First-principles data

Ge5Si in P-62m, no. 189 was studied in MACE-MPA-0 (machine-learned potential) (remark: without LO-TO splitting), where its highest-frequency Γ mode without LO–TO splitting equals 392 cm-1.